First-principles data

RPBE run on single Cu adatom on Cu(100) with 25% of the surface-layer atoms replaced by Ni (remark: the same calculation in r2SCAN+rVV10 missed its lab check on metal adatoms; the added element's arrangement is assumed) finished: energy of adsorption from the free atom (negative for stable adsorption) = -2.628 eV